Calculated properties

| Compound | Space group | Case | Functional | Remark | Result | lab value |
|---|---|---|---|---|---|---|
| KMnCO3F | P-6c2, no. 188 | Au substituting for Mn, site fraction 1/6 | DFT-HSE06 | not the ground state | unit cell dimension a 5.154 Å; c 8.714 Å; ⟨dNN⟩ (dopant site, 5-fold coordination) 2.391 Å; ΔV/V (per-atom volumes) 2.448 % | - |
| BaCoSi | P4/nmm | - | DFT-PBEsol | - | unit cell dimension a 3.900 Å; c 9.782 Å; calculated density 5.009 g cm⁻³; mean distance to the closest neighbouring atom 2.582 Å; average distance between Si and its 4 nearest neighbours 2.244 Å | - |
| LaRhGeO | P4/nmm | - | DFT-r2SCAN | - | unit cell dimension a 4.130 Å; c 8.664 Å; calculated density 7.427 g cm⁻³; mean distance to the closest neighbouring atom 2.405 Å; shortest interatomic distance d_min 2.383 Å | - |
| TiAl7 | P2/m | - | DFT-r2SCAN | - | unit cell dimension a 4.926 Å; b lattice parameter 2.858 Å; c 9.205 Å | - |
| Hf2MnIr | Fm-3m | - | DFT-PBEsol | - | unit cell dimension a 6.362 Å | - |
| Ni5Al2Ge | C2/m | - | DFT-r2SCAN | - | unit cell dimension a 5.247 Å; b lattice parameter 5.248 Å; c 7.140 Å | - |
| Ba5La3S8 | R-3m | - | DFT-r2SCAN | - | unit cell dimension a 8.713 Å; c 21.65 Å | - |
| Tl2TiFCl4 | P4/mmm, no. 123 | - | DFT-HSE06 | - | unit cell dimension a 7.603 Å; c 3.961 Å | - |
| rhombohedral lanthanum gallate | - | Ir substituting for Ga, site fraction 1/8 | DFT-r2SCAN | - | unit cell dimension a 5.561 Å; c 13.33 Å; ⟨dNN⟩ (dopant site, 6-fold coordination) 2.055 Å; ΔV/V (per-atom volumes) 0.895 % | - |
| InGaSTe | P-6m2, no. 187 | Sb substituting for Te, site fraction 1/8 | r2SCAN+D3(BJ) | - | unit cell dimension a 3.917 Å; c 16.92 Å; ⟨dNN⟩ (dopant site, 3-fold coordination) 2.814 Å; ΔV/V (per-atom volumes) -0.735 % | - |
| ZrIr2Zn | Fm-3m, no. 225 | - | DFT-r2SCAN | - | unit cell dimension a 6.303 Å | - |
| lithium tantalate | Cmcm, no. 63 | - | DFT-PBEsol | - | unit cell dimension a 6.589 Å; b lattice parameter 7.528 Å; c 5.635 Å; calculated density 5.606 g cm⁻³; mean distance to the closest neighbouring atom 1.903 Å; shortest interatomic distance d_min 1.795 Å | LiTaO3 (R3c): density = 7450 kg/m³ (single crystal, trigonal 3m) |
| V5Mo | P-3m1, no. 164 | W substituting for vanadium (site 1 of 3), site fraction 1/30 | DFT-r2SCAN | - | unit cell dimension a 4.255 Å; c 5.242 Å; ⟨dNN⟩ (dopant site, 8-fold coordination) 2.619 Å; ΔV/V (per-atom volumes) 0.571 % | - |
| SnSiGe2 | P3m1 | Sb substituting for Sn (site 1 of 4), 1 in 12 | DFT-r2SCAN | - | unit cell dimension a 4.117 Å; c 27.24 Å; ⟨dNN⟩ (dopant site, 4-fold coordination) 2.637 Å; ΔV/V (per-atom volumes) 0.353 % | - |
| Mn2GaGe | I4mm, no. 107 | - | DFT-r2SCAN | - | unit cell dimension a 2.861 Å; c 15.46 Å; calculated density 6.617 g cm⁻³; mean distance to the closest neighbouring atom 2.573 Å; shortest interatomic distance d_min 2.507 Å | - |
| Cd3HgSe4 | Pm | In substituting for Cd (site 1 of 3), 1 in 12 | DFT-r2SCAN | - | unit cell dimension a 7.063 Å; b lattice parameter 4.388 Å; c 7.574 Å; ⟨dNN⟩ (dopant site, 4-fold coordination) 2.657 Å; ΔV/V (per-atom volumes) 1.035 % | - |